DFT results

compound; symmetry; theory; remark; result
BaIr2In3; Cmcm; r2SCAN+rVV10; -; formation energy -0.40 eV per atom
O8SnTi3; P2, no. 3; r2SCAN; -; "density 5.07 g/cm³; energy above competing phases 23 meV/atom; cohesive energy 6.28 eV/atom"
AuPSi; R3m, no. 160; r2SCAN; -; "density 6.98 g/cm³; energy above competing phases -115 meV/atom; cohesive energy 4.06 eV/atom"
ordered ZnTe0.8Se0.2; P3m1, no. 156; HSE06, with r2SCAN's spin-orbit correction; -; calculated band gap in the cell 1.24 eV
RhZn3; I4/mmm; r2SCAN; -; mass that the first step gives off as Zn 10.9 %
FeMo6Ta5; Immm, no. 71; r2SCAN; -; "largest atomic moment 2.68 μB; magnetisation 0.10 T; size of the spin polarisation at Fermi level 18 %; lead of parallel spins over the best other order 11 meV per magnetic atom"
Al2GeMgN4 (120); Pmn21, no. 31; r2SCAN; -; surface energy 2.14 J/m²
cryolite-type Na3CuF6; P21/c; derived from the RPA on the spins' coupling (on r2SCAN+U's orbitals); too small to rank the orders; lead of the best antiparallel order over parallel spins by the RPA -1 meV per magnetic atom